Compound  Symmetry  Case  Functional  Surface energy [J/m²]
alpha-PbO2-type SnO2  Pbcn  (100) surface, 9.6 Å film  MACE-MPA-0 (machine-learned potential)  1.6